First-principles data

Q: What does r2SCAN give for Sc₄CoPt₃ in I4/mmm, #139?
A: The states at Fermi level with spin-orbit coupling is 0.52 per eV per atom and the cohesive energy with spin-orbit coupling is 5.58 eV/atom.

Q: What does r2SCAN give for Ru₂AuZn₉ in P4/mmm, #123?
A: The permittivity at 633 nm (ε1) is -7.8 and the permittivity at 633 nm (ε2) is 19.

Task: estimate the r2SCAN result for NaGdCu₂F₈ in I422, #97.
Answer: calculated least direct gap 2.20 eV

Task: estimate the r2SCAN result for YAu4In3 in R-3m.
Answer: reflectance (450 nm) 68 %, reflectance (550 nm) 67 %, reflectance (633 nm) 67 % and reflectance (650 nm) 67 %